Computed values

| Formula | Case | Theory | Remark | Result |
|---|---|---|---|---|
| dissociation of adsorbed N2H4 into 2 adsorbed NH2 on Mo(321) with 3.6 preadsorbed N(CH3)2 per nm² | supercell area of 1.11 nm² | harmonic transition-state theory on RPBE//rev-vdW-DF2 | - | log₁₀ of the forward rate constant k_f (s⁻¹) at 200 °C 9.4; log₁₀ of the forward rate constant k_f (s⁻¹) at 300 °C 10.2; log₁₀ of the forward rate constant k_f (s⁻¹) at 400 °C 10.7; 300 °C reverse rate constant per site at unit coverages, log10(k/s⁻¹) -16.3 |
| elementary step CH3C(CH2)NH2* + * → CH3C(CH)NH2* + H* on Pt(111) | - | harmonic transition-state theory on rev-vdW-DF2 | this method missed its lab check on barriers | log₁₀ of the forward rate constant k_f (s⁻¹) at 200 °C 5.0; log₁₀ of the forward rate constant k_f (s⁻¹) at 300 °C 6.4; log₁₀ of the forward rate constant k_f (s⁻¹) at 400 °C 7.5; 300 °C reverse rate constant per site at unit coverages, log10(k/s⁻¹) 6.2; common logarithm of the reaction probability per molecule striking the surface from the gas at 300 °C 0.0 |
| elementary step Al(C2H5)3* ⟶ Al(C2H5)2* + C2H5* on Al3Ti(110) (Al termination) precovered with 5.0 C2H5/nm² | supercell area of 1.4 nm² | harmonic transition-state theory on optB88-vdW//rev-vdW-DF2 | the same calculation in rev-vdW-DF2 missed its lab check on clean surfaces' barriers; it may split as it lands; the layer rearranges into a higher form than its reference, and a lower one may exist; may be too fast, as any rise to the separated fragments isn't counted; further bonds break past the saddle | log₁₀ of the forward rate constant k_f (s⁻¹) at 200 °C -7.5; log₁₀ of the forward rate constant k_f (s⁻¹) at 300 °C -4.7; log₁₀ of the forward rate constant k_f (s⁻¹) at 400 °C -2.7 |
| dissociation of adsorbed Rh(cyclo[CCHCHCHCH])(C2H4)2 into Rh(C2H4)2* and cyclo[CCHCHCHCH]* on Rh(100) | - | harmonic transition-state theory on rev-vdW-DF2 | this method missed its lab check on barriers; an adsorbate's ring lies on the surface, and has nearly left its metal; the saddle has no imaginary mode on a rigid slab | log₁₀ of the forward rate constant k_f (s⁻¹) at 200 °C 7.0; log₁₀ of the forward rate constant k_f (s⁻¹) at 300 °C 8.1; log₁₀ of the forward rate constant k_f (s⁻¹) at 400 °C 8.8 |